HBr adsorbed on amorphous HfO2 with 6.7 F per nm², coverage 0.84 per nm², intact by r2SCAN+rVV10 (remark: one small patch, and a learned potential made the glass; the surface is metastable, as it has a lower form; at best metastable, as a reacted form is lower in r2SCAN+rVV10; a bond of the surface opens) => minimum Br-Hf distance between adsorbate Br and surface Hf 2.82 Å, shortest H···F hydrogen-bond distance (adsorbate Br-H donor) 1.30 Å, maximum adsorption-induced Br–H bond length change 0.148 Å
SiHBr2(ads) on HfSi(210) (Si-term., b < c < a) by rev-vdW-DF2 (remark: some starts fell apart, so it may be short-lived) => nearest surface Hf distance from adsorbate Br 2.75 Å, nearest surface Hf distance from adsorbate Si 2.62 Å, r_max(Br–Si), adsorbate-internal bonds 2.49 Å, Si–H bond distance in the adsorbate 1.51 Å